{"formula": "single S atom inserted into amorphous Ti35Si22N43", "case": "averaged over cells", "xc": "r2SCAN on a learned potential's geometries", "remark": "a learned potential made the glass", "average hop distance along the lowest-barrier percolating path [Å]": 1.0}